Calculated properties

- Zr₄S₅Se₂Te (P3m1), under an applied pressure of 8 GPa: r2SCAN+D3(BJ) (remark: doubtful: the average over energy may be far from the value at the Fermi level itself, and can even change the other way) density of states N(E) averaged over approximately EF ± 0.4 eV 0.363 states/eV per atom
- Mg4CdHgCu2Se8 (Pm): r²SCAN density of states N(E) averaged over approximately EF ± 0.4 eV 0.447 states/eV per atom
- CoAuCuBi₃ intermetallic (P-3m1), under an applied pressure of 3 GPa: r²SCAN density of states N(E) averaged over approximately EF ± 0.4 eV 0.573 states/eV per atom
- AuSnBi intermetallic (P-43m), keeping the AgSnBi lattice: GGA-PBEsol (remark: doubtful) density of states N(E) averaged over approximately EF ± 0.4 eV 0.497 states/eV per atom
- tungsten titanium iridium oxide (WTi₂IrO₈) (Cmm2), -0.75% uniaxial strain parallel to [001]: r²SCAN density of states N(E) averaged over approximately EF ± 0.4 eV 0.202 states/eV per atom, strain-induced change in total energy 0.535 meV atom⁻¹, σ (uniaxial, tension positive) -1.976 GPa
- niobium(IV) sulfide (NbS₂) (P6₃/mmc): rev-vdW-DF2 density of states N(E) averaged over approximately EF ± 0.4 eV 0.595 states/eV per atom
- V₃Mn₂ReCo₃Pt₃ (P-1), under biaxial strain of -0.75% in the (100) plane: GGA-PBEsol (remark: doubtful) density of states N(E) averaged over approximately EF ± 0.4 eV 0.819 states/eV per atom, near-EF spin polarization -1.42 %, largest atomic spin magnetic moment 2.107 Bohr magnetons, strain-induced change in total energy 2.309 meV atom⁻¹, direction-averaged in-plane stress σip (positive for tension) -4.088 GPa
- NiPtCo₆ intermetallic (P4/nmm): r²SCAN density of states N(E) averaged over approximately EF ± 0.4 eV 0.880 states/eV per atom, near-EF spin polarization -68.74 %, largest atomic spin magnetic moment 2.049 Bohr magnetons